DFT results

When ullmannite-type PdSbTe is calculated with PET-MAD-S 1.6 (machine-learned potential), the ΔHf is -0.4 eV atom⁻¹.
We ran DFT (LDA) on a two-dimensional structure of Ga3Se2S (Cm, monoclinic) (1 layer) (remark: doubtful: it includes the strain energy of another functional's geometry) and found that its ΔHf is -0.6 eV atom⁻¹.
When Ru3Rh (Pmmn, orthorhombic) is calculated with SevenNet-l3i5 (machine-learned potential), the ΔHf is 0.0 eV atom⁻¹.
When Mn2NiAuSb2 (R3m) is calculated with DFT (PBEsol), the ΔHf is 0.0 eV atom⁻¹.
We ran RPBE+D3+SOC on Sn2TeS2Se (Cm) (remark: doubtful: it includes the strain energy of another functional's geometry) and found that its ΔHf is -0.3 eV atom⁻¹.
When Hg2Zn2Se2TeS (R3m) is calculated with r²SCAN+SOC (remark: doubtful: it includes the strain energy of another functional's geometry), the ΔHf is -0.5 eV atom⁻¹.
When Sc4AlN5 (C2/m) is calculated with DFT (LDA) (remark: doubtful: it includes the strain energy of another functional's geometry), the ΔHf is -2.2 eV atom⁻¹.
We ran MACE-MPA-0 (machine-learned potential) on a two-dimensional structure of Ta2SnSe6 (C2/m, monoclinic) (1 layer) (remark: doubtful: it includes the strain energy of another functional's geometry) and found that its ΔHf is -0.6 eV atom⁻¹.
We ran MACE-MPA-0 (machine-learned potential) on L12 Pd3Pt and found that its ΔHf is 0.0 eV atom⁻¹.
When Cu5Zn2 (C2/m, monoclinic) is calculated with PET-OMat-S (machine-learned potential), the ΔHf is -0.1 eV atom⁻¹.
When Tl3AsSe3 (R3m, rhombohedral) is calculated with DFT (PBE) (remark: doubtful: it includes the strain energy of another functional's geometry), the ΔHf is -0.3 eV atom⁻¹.
We ran DFT (PBEsol) on Pb3Hf2TiO9 (P3m1, trigonal) and found that its ΔHf is -2.6 eV atom⁻¹.
When NaLiTaNbO6 (C2) is calculated with RPBE (remark: doubtful: it includes the strain energy of another functional's geometry), the ΔHf is -2.5 eV atom⁻¹.
When a two-dimensional structure of ordered MoS1.5Se0.5 (P21/m, monoclinic) (1 layer) is calculated with optB88-vdW, the ΔHf is -0.9 eV atom⁻¹.
We ran DFT (LDA) on a two-dimensional structure of SnPb3O4 (I4mm, tetragonal) (1 layer) (remark: doubtful: it includes the strain energy of another functional's geometry) and found that its ΔHf is -1.4 eV atom⁻¹.
We ran PET-MAD-S 1.6 (machine-learned potential) on AuTlSe2 (I-4m2, tetragonal) and found that its ΔHf is 0.0 eV atom⁻¹.
We ran PBE+D3(BJ) on tetragonal LaC2 (I4/mmm) (remark: doubtful: it includes the strain energy of another functional's geometry) and found that its ΔHf is -0.2 eV atom⁻¹. Experiment gives LaC2 (I4/mmm) a formation enthalpy of -17 kcal/mol (298 K).
When Sc2AlAs3 (Immm) is calculated with DFT (PBE), the ΔHf is -0.9 eV atom⁻¹.
When a two-dimensional structure of CdSiS3 (P3m1, trigonal) (1 layer) is calculated with PBE+D3(BJ), the ΔHf is -0.3 eV atom⁻¹.
When Pb2Sn2S3Se3 (C2/m) is calculated with PET-OMAD-S (machine-learned potential) (remark: doubtful: it includes the strain energy of another functional's geometry), the ΔHf is -0.3 eV atom⁻¹.
When In5AlAs2Sb4 (Pm) is calculated with DFT (PBEsol) (remark: doubtful: it includes the strain energy of another functional's geometry), the ΔHf is -0.1 eV atom⁻¹.
When Al2NP (R-3m, rhombohedral) is calculated with DFT (PBEsol), the ΔHf is -0.5 eV atom⁻¹.
When C14 ZrAl2 (P63/mmc) is calculated with MACE-MPA-0 (machine-learned potential), the ΔHf is -0.5 eV atom⁻¹. Measurements on it find a formation enthalpy of -40.8 kcal/mol, or -0.59 eV/atom (298 K).
When Zr2CN (P4/mmm, tetragonal) is calculated with DFT (PBE), the ΔHf is -1.4 eV atom⁻¹.
We ran SevenNet-0+D3(BJ) (machine-learned potential) on ordered Sb2Se1.5Te1.5 (Cm, monoclinic) and found that its ΔHf is -0.2 eV atom⁻¹.
When MoC (F-43m) is calculated with PET-MAD-S 1.6 (machine-learned potential), the ΔHf is 0.4 eV atom⁻¹. Experimentally, MoC (phase not stated) has a formation enthalpy of -2 kcal/mol (298 K).
We ran PET-OMat-S (machine-learned potential) on a two-dimensional structure of In5GaTe5Se and found that its ΔHf is -0.4 eV atom⁻¹.
When alpha-SrMnO3 (P63/mmc, hexagonal) is calculated with WC (remark: not the ground state; doubtful: it includes the strain energy of another functional's geometry), the ΔHf is -2.4 eV atom⁻¹.
We ran DFT (PBEsol) on Sr2Ir3O8 (R-3m, rhombohedral) and found that its ΔHf is -1.5 eV atom⁻¹.
We ran DFT (PBEsol) on Ru2CoAl3 (Cmmm, orthorhombic) and found that its ΔHf is -0.6 eV atom⁻¹.
When Fe8SeSTe6 (Amm2, orthorhombic) is calculated with PET-OMat-S (machine-learned potential), the ΔHf is -0.1 eV atom⁻¹.
When Sr7CaIn2Bi2 (Fmm2, orthorhombic) is calculated with DFT (r2SCAN), the ΔHf is -0.6 eV atom⁻¹.